Computed values

Bi$_{2}$SeSCl$_{2}$ [#26] was studied in DFT-LDA (remark: doubtful: it includes the strain energy of another functional's geometry), where its formation energy referenced to the Pnma phases of BiSCl and BiSeCl equals 4.726 meV per atom.